First-principles data

Formula & Symmetry & Case & Method & Result \\
\hline
hcp Zn & P63/mmc & Ni substituting for Zn, 1 in 36 & r2SCAN & lattice parameter a 2.719 Å; c-axis length 4.334 Å; average distance from the dopant site to its 12 nearest neighbors 2.643 Å \\
Fe3Co5Pt2 & P4/mmm & Ga substituting for Co (8-fold site), 1 in 20 & PBE & lattice parameter a 2.797 Å; c-axis length 15.79 Å; average distance from the dopant site to its 8 nearest neighbors 2.505 Å; atomic volume change ΔΩ/Ω0 0.440 % \\
LaPt3Ga2 & P6/mmm & point defect Al_Ga, with 25% aluminum & r2SCAN & lattice parameter a 5.632 Å; c-axis length 3.990 Å; average distance from the dopant site to its 6 nearest neighbors 2.557 Å; atomic volume change ΔΩ/Ω0 -0.183 % \\
PtHg2GaPb2 & R-3m & point defect Zn_Ga, on 1 of 4 sublattice sites & PBE & lattice parameter a 4.723 Å; c-axis length 24.23 Å; average distance from the dopant site to its 8 nearest neighbors 2.903 Å; atomic volume change ΔΩ/Ω0 -0.939 % \\